Computed values

CCSD(T)//PBE0-D3(BJ) run on gaseous Cu(Me-amd), 10 Pa in 100 Pa of N2, Me-amd: N,N'-dimethylacetamidinate (remark: not checked against measurements) finished: log₁₀ of the equilibrium monomer fraction on a formula-unit basis at 100 °C = -23.2, log₁₀ of the equilibrium monomer fraction on a formula-unit basis at 200 °C = -16.6, log₁₀ of the equilibrium monomer fraction on a formula-unit basis at 300 °C = -12.4, log₁₀ of the equilibrium monomer fraction on a formula-unit basis at 400 °C = -9.4
HSE06 ΔSCF on r²SCAN geometries run on InGaZnO4 in P2/m, interstitial Ga, Ga and Zn ordered in rows, charge +3, atom: Zn with 5 O at 1.89 to 2.28 Å, 2 Ga at 2.61 to 2.62 Å and 3 In at 2.70 to 2.75 Å, part of the defect (remark: such values missed their lab check, which had only other elements; metastable, as the same atoms form a lower defect) finished: Zn 2p core-level shift relative to the perfect crystal = 2.03 eV
ωB97M-V//ωB97X-D3(BJ) run on gas-phase dissociation 2-C4F8⁺ → CF3CFCCF3⁺ (rearranged) + F, parent molecule: (E)-octafluoro-2-butene (remark: not checked against measurements) finished: 0 K dissociation energy = 2.51 eV
r2SCAN run on ZrCuSiAs in P4/nmm, r2SCAN structure finished: vF (Fermi-surface average) = 7.06 ×10⁵ m/s
r²SCAN+rVV10 run on Pca2₁ ZrO2 with Al on 9.38% and V on 9.38% of the cation sites, stress-free, one quasi-random Zr26Al3V3O64 cell (remark: the polar phase is strongly distorted) finished: average dynamical charge of Al, Born (transverse) = 3.38 e, average dynamical charge of Zr, Born (transverse) = 5.42 e, average dynamical charge of V, Born (transverse) = 5.52 e, average dynamical charge of O, Born (transverse) = -2.62 e
HSE06 (relaxed in HSE06) run on amorphous indium zinc oxide (1:1 In:Zn) with one O replaced by N, at an O site originally bonded to Zn at 1.93 Å, In at 2.11 Å, In at 2.13 Å, In at 2.62 Å, Fermi level at the conduction band minimum, against ½N2 and ½O2 (remark: a learned potential made the glass; not checked against measurements, and a related check on crystals missed; one site in one model) finished: E^f (q = +1) = 5.29 eV, E^f (q = 0) = 4.64 eV, E^f (q = -1) = 3.99 eV
r²SCAN on HSE06 geometries run on α-alumina, indium dopant on an aluminum site, charge -1, spin 1/2, about C3 symmetry, nucleus: Al with 6 O at 1.85 to 1.99 Å, 4.84 Å from the atom with the most spin, mean of 3 alike (remark: this charge is never the stable one) finished: e²qQ/h of ²⁷Al = 2.27 MHz, Voronoi atomic spin population ρ = 0.002 electrons
ωB97M-V//PBE0-D3(BJ) run on the gas-phase reaction Zr(OH)(OMe)3 → Zr(OMe)3 + OH (remark: not checked against measurements) finished: bond strength as the dissociation enthalpy at T = 298 K = 519.5 kJ mol⁻¹, ΔGr at 298 K and 1 bar = 477 kJ mol⁻¹, ΔGr at 500 K and 1 bar = 446 kJ mol⁻¹, ΔGr at 700 K and 1 bar = 414 kJ mol⁻¹
r2SCAN run on N on O's site in amorphous In-Ga-Zn oxide (In:Ga:Zn = 2:1:2), at an O site originally bonded to Zn at 1.97 Å, In at 2.04 Å, In at 2.09 Å (remark: a learned potential made the glass; not checked against measurements, and a related check on crystals missed; one site in one model; in a larger cell the conduction band may take its electrons) finished: (+/-) defect level above the top of the valence band = 1.08 eV
LAK on r²SCAN geometries run on bulk GaAs (F-43m) in which 3.7% of the arsenic sites are occupied by tellurium (impurity density 8.1×10²⁰ cm⁻³), periodic array of neutral dopants, at the undoped r2SCAN lattice, no spin-orbit coupling (remark: not checked against measurements; the sampled k-points may miss some valleys) finished: EF − EC (undoped host with the same number of electrons in jellium) = 0.617 eV
r²SCAN ΔSCF on r²SCAN+rVV10 geometries run on (0001)-oriented 4H-SiC with a single OH attached to every outermost silicon atom, C atom (bonded to 3 H and C; one of 3 alike) of intact adsorbed AlEt3, coverage 1.02 per nm² (remark: its lab check passed, but had no case like this; an idealized termination) finished: C 1s core ionization energy (relative to the vacuum level of the surface with no adsorbate, calibrated using one experimental peak) = 288.68 eV, C 1s relative binding energy (substrate line set to zero) = 1.02 eV, initial-state component of the C 1s binding energy shift with respect to the substrate line = -0.96 eV, C 1s XPS shift due to final-state effects, measured from the substrate's own peak = 1.98 eV
HSE06 on r²SCAN+rVV10 geometries run on indium-doped bulk AlN in the graphite-like hexagonal phase (sheets held planar, 16.7% doping on a cation basis, dopants filling neighboring sheets one by one), stress-free, Al40In8N48 cell (remark: this method missed its lab check) finished: computed bandgap (counting any defect levels) = 3.66 eV
r²SCAN-D4/SMD//B3LYP-D4 run on Si–N bond cleavage in Si(NH2)3-N(CH3)SiH3 (a cluster model of SiCN) by H3PO4 in aqueous solution, 3 further explicit waters, etchant at 1 mol/L, associative path (remark: this method missed its lab check) finished: free energy of the pre-reaction complex with respect to the isolated reactants at 25 °C = -23.6 kJ mol⁻¹, Gibbs free energy of the first transition state (Si-O bond formation and H transfer) relative to the separated reactants at 25 °C = 3.4 kJ mol⁻¹, relative Gibbs energy of intermediate 1 (adduct, 25 °C, separated reactants = 0) = -75.3 kJ mol⁻¹, Gibbs free energy of TS2 (2 H transfers) relative to the separated reactants at 25 °C = -40.2 kJ mol⁻¹, free energy of intermediate 2 (an adduct) with respect to the isolated reactants at 25 °C = -46.2 kJ mol⁻¹, TS3 Gibbs energy vs. free reactants (2 H transfers, 25 °C) = -46.3 kJ mol⁻¹
DD-PBE0 run on interstitial molecular O2 in amorphous In-Ga-Zn-O with In:Ga:Zn of 3:1:1, at a site beside a void where it rests at charge 0 as a triplet O2 molecule, with O bonded to no metal, and O bonded to no metal, Fermi level at the conduction band minimum, against O2 gas (remark: a learned potential made the glass; not checked against measurements, and a related check on crystals missed; without dispersion; one site in one model) finished: E^f (q = 0) = 1.21 eV
r²SCAN on r²SCAN+rVV10 geometries run on freestanding (110)-oriented film of rocksalt MgO (Fm-3m, 10 cation layers thick), 2×2 cell, with 5 H2O taken up on each face per 50 Å² cell (remark: not checked against measurements) finished: energy relative to the bulk rock salt (Fm-3m) phase and free H2O at 0 K = -102.7 meV per cation
transition-state theory on rev-vdW-DF2//r²SCAN+rVV10 run on bare W(110), reaction [C5H7O2]* + HfI4 → I* + [C5H7O2]HfI3* at a full inhibitor layer of acetylacetone (enol) (bound by Hacac → C5H7O2* + ½ H2; 2.7 per nm²), 1.48 nm² cell, gas at 10 Pa (remark: not checked against measurements; the product can fall back, so it assumes a further step that takes 1 s; with estimated vibrations) finished: log10 of net reaction events per site per second at 150 °C, disregarding competing reactions = -15.8, log10 of net reaction events per site per second at 250 °C, disregarding competing reactions = -13.8, log10 of net reaction events per site per second at 350 °C, disregarding competing reactions = -13.7